Pb$_3$Hf$_2$SnO$_9$ (space group #8) | r²SCAN | avg. 1NN shell distance (Hf site): 2.071 angstrom